tetragonal WHfO5 (I4mm); r²SCAN (remark: doubtful); hole effective mass (harmonic mean over directions): 1.576 mₑ